Calculated properties

## In$_{3}$As$_{2}$Te in P-3m1
r2SCAN+rVV10 results
E$_{form}$: -0.3 eV/atom

## HgNbS$_{2}$ in Pmc2$_{1}$
r2SCAN+rVV10 results
E$_{form}$: -0.9 eV/atom

## Sn$_{20}$Te$_{9}$S$_{30}$Cl$_{20}$ in P1
r2SCAN+rVV10 results
E$_{form}$: -0.6 eV/atom

## LaTiO$_{2}$N in I2$_{1}$2$_{1}$2$_{1}$
r2SCAN meta-GGA results
E$_{form}$: -3.0 eV/atom

## ScTi$_{3}$N$_{3}$ in Cm
r2SCAN meta-GGA results
E$_{form}$: -1.8 eV/atom

## MoGe in P2$_{1}$3
r2SCAN meta-GGA results
E$_{form}$: -0.1 eV/atom

## Sr$_{6}$Mn$_{5}$O$_{16}$ in Cmce
r2SCAN+U results
E$_{form}$: -2.6 eV/atom

## Sm$_{3}$ThP$_{4}$ in Cmmm
r2SCAN meta-GGA results
E$_{form}$: -1.8 eV/atom

## FeSbTe in P2$_{1}$/c
r2SCAN meta-GGA results
E$_{form}$: 0.0 eV/atom

## Sc$_{2}$IrIn in Fm-3m
r2SCAN+rVV10 results
E$_{form}$: -0.7 eV/atom

## NOF in P2$_{1}$2$_{1}$2$_{1}$
HSE06+D3 results
E$_{form}$: -0.4 eV/atom

## Lu$_{2}$SnO in P4/nmm
r2SCAN+rVV10 results
E$_{form}$: -2.0 eV/atom